First-principles data

Within GGA-PBEsol, half-Heusler MgCuSb (space group F-43m) is found to have a heat of formation of -0.3 eV/atom.
Within r²SCAN+rVV10, Re2Os3Ag (space group P-6m2) is found to have a crystallographic density D_x of 19.87 g/cm^3, an energy relative to competing phases of 155 meV per atom, a cohesive energy E_c of 7.41 eV/atom and a density of states at the Fermi level of 0.40 per eV per atom.
Within HSE, DySi3O (space group R-3m) (remark: 4f levels left out) is found to have a calculated energy band gap of 1.1 eV.
Within r²SCAN, Y3Be3Al2Si (space group P-62m) is found to have a mean atomic volume of 19 Å3/atom.